First-principles data

According to MACE-MPA-0 (machine-learned potential), neutral antisite aluminum on the gallium sublattice (Al$_{\mathrm{Ga}}$) (site 1 of 3) in ordered Ga$_{1.5}$Al$_{0.5}$O$_3$ (Cm, No. 8) (30-atom simulation cell, with respect to the elemental phases) has an energy of formation of -2.9 eV.

According to PBE+D3(BJ), W$_2$Mo$_2$Se$_3$Te$_5$ (Pm, No. 6) has a formation enthalpy of -0.3 eV/atom.

According to DFT (LDA), the C40 VSi$_2$(0001) surface (P6$_4$22, No. 181) (4.2 Å thick film) has an E$_{vac}$ − E$_F$ of 4.6 eV. In experiments on VSi2 (P6222), the work function is 3.2 eV (298 K).

At the HSE03 level, the (11-20) surface of ScInO3 (R3c) (8.1 Å film) shows a calculated minimum direct band gap of 3.230 eV.

According to DFT-PBEsol, a (111)-cut slab of Co (ca. 8 Å thick, outermost cobalt exchanged for platinum) has a density of states within about 0.2 eV of the Fermi energy of 0.928 states/eV per atom, a spin polarization around the Fermi energy of -52.51 % and a largest single-site spin moment (m$_{max}$) of 1.742 Bohr magnetons.

At the PET-MAD-S 1.6 (machine-learned potential) level, Zn3CdS2SeTe (Cm) shows a transverse wave speed c$_T$ in a polycrystalline solid of 2.183 km s⁻¹ and a θ$_D$ from elastic constants of 252.5 K.

At the DFT-PBEsol level, V$_4$Fe$_4$Bi$_3$As (P$\bar{4}$3m, No. 215) (remark: doubtful: the gap is so narrow that the bands may be inverted) shows an effective mass of electrons of 0.62 m₀.

At the revPBE level, Ta$_2$NbSi$_9$C$_{12}$ (P31m, No. 157) (remark: doubtful: it includes the strain energy of another functional's geometry) shows a mixing energy relative to TaSi$_3$C$_4$ and NbSi$_3$C$_4$ in the P3m1 structure of 0.145 meV atom⁻¹.

According to DFT-PBEsol, Pd$_4$TeSe$_3$S$_4$ (P1, No. 1) has a density of 6.125 g/cm³, an avg. NN distance r$_{NN}$ of 2.303 Å, a unit-cell edge length a of 5.642 Å, a unit cell dimension b of 5.758 Å, a length of lattice vector c of 7.667 Å and an average distance d$_{avg}$ from Se to the 3 nearest atoms of 2.383 Å.

According to DFT-PBEsol, the Nb$_4$CrN$_5$(110) surface (I4/mmm, No. 139) (8.6 Å thick film) (remark: not the ground state; doubtful) has an E$_{surf}$ of 1.3 J/m2.

At the r²SCAN+SOC level, silver replacing zinc (Ag$_{\mathrm{Zn}}$) in NiZnAl$_4$ (I422, No. 97) (substitution level 1/4) (remark: doubtful: it includes the strain energy of another functional's geometry) shows a substitution energy of 0.6 eV.

According to DFT-PBEsol, MoReSe$_4$ (Cm, No. 8) has a calculated energy gap of 0.0 eV.

According to DFT (LDA), a two-dimensional crystal of Hf$_2$TiSe$_6$ (C2/m, No. 12) (thickness of 2 layers) (remark: doubtful) has a density of states within about 0.2 eV of the Fermi energy of 0.156 states/eV per atom.

According to DFT (LDA), a neutral Ni-on-C antisite in CaHfNi2C2 (P-4m2) (24-atom cell) has a maximum host-atom displacement of 0.311 Å.

At the DFT-PBE level, arsenic replacing silicon (As$_{\mathrm{Si}}$) in Ba$_3$Al$_3$SiGe$_2$ (R32, No. 155) (substitution level 1/4) shows a unit-cell edge length a of 7.552 Å, a length of lattice vector c of 15.52 Å, a mean distance between the dopant and its 3 nearest neighbours of 2.563 Å and a change in average atomic volume of -0.035 %.

At the PBE+D3(BJ) level, neutral antisite selenium on the sulfur sublattice (Se$_{\mathrm{S}}$) in TiSSe (P$\bar{3}$m1, No. 164) (periodic cell with 24 atoms) shows a density of states within about 0.4 eV of the Fermi energy of 0.294 states/eV per atom.

According to DFT (LDA), CdZnCl2Br2 (Cm) (remark: without LO-TO splitting) has a highest-frequency Γ mode without LO–TO splitting of 239 1/cm.

At the DFT-PBE level, Al$_4$BAs$_4$Sb (Cm, No. 8) (remark: doubtful: it includes the strain energy of another functional's geometry) shows a formation enthalpy of -0.2 eV/atom.

At the DFT-PBEsol level, the (100) surface of stannite Cu2CdGeSe4 (I-42m) (8.6 Å film) shows an IP of 5.5 eV.

According to DFT-PBE, the TiNiSi$_4$(11$\bar{2}$0) surface (R$\bar{3}$m, No. 166) (3.7 Å thick film) has an E$_{vac}$ − E$_F$ of 4.3 eV.

At the DFT (LDA) level, a two-dimensional crystal of orthorhombic CuTe (1 ML) shows a cleavage energy E$_{cl}$ of 0.2 J/m2.

According to DFT-PBEsol, Pt$_3$Pd$_3$GeSi$_2$ (Amm2, No. 38) has a unit-cell edge length a of 3.488 Å, a unit cell dimension b of 11.31 Å and a length of lattice vector c of 6.594 Å.

According to DFT-r2SCAN, Nb2RuPt (P4/mmm) has a density of states within about 0.2 eV of the Fermi energy of 0.740 states/eV per atom and a mean Fermi velocity ⟨v$_F$⟩ of 4.610 10⁵ m/s.

According to DFT (LDA), the (010) surface of CaHfSi2 (Amm2) (8.0 Å film) has a total density of states (TDOS) at E$_F$ of 0.681 states/eV per atom.

According to PET-OMat-S (machine-learned potential), ZrTiSi2 (Pmn21) has a formation enthalpy of -0.8 eV/atom.

At the PBE+D3(BJ) level, a two-dimensional crystal of BiSbSe$_2$Te (R3m, No. 160) (1 ML) shows a cleavage energy E$_{cl}$ of 0.4 J/m2.

According to DFT-PBEsol, the RhCo(11$\bar{2}$0) surface (P$\bar{6}$m2, No. 187) (6.5 Å thick film) has an E$_{surf}$ of 2.7 J/m2.

According to DFT-PBE, the PtNiGeSi(010) surface (P2$_1$/m, No. 11) (5.4 Å thick film) has an avg. NN distance r$_{NN}$ of 2.325 Å, a film thickness measured between the outermost atomic centers of 3.706 Å and a shortest nearest-neighbor distance of 2.235 Å.

At the DFT-PBE level, the bcc Mo(001) surface (9.5 Å thick film) shows an avg. NN distance r$_{NN}$ of 2.645 Å, a film thickness measured between the outermost atomic centers of 7.575 Å and a shortest nearest-neighbor distance of 2.621 Å.

At the DFT (LDA) level, a (111) slab of cubic diamond (C) (H-terminated 6.2 Å slab) shows a calculated minimum direct band gap of 2.897 eV. Measurements on bulk C (diamond, Fd-3m) find a smallest direct gap of 7.3 eV (Γ25'v to Γ15c).

According to DFT-PBEsol, the Cu$_3$Sn(0001) surface (P6$_3$/mmc, No. 194) (8.6 Å thick film) (remark: doubtful: it includes the strain energy of another functional's geometry) has an E$_{surf}$ of 1.2 J/m2.

At the DFT-PBEsol level, TaNb2C3 (Immm) shows a formation enthalpy of -0.7 eV/atom.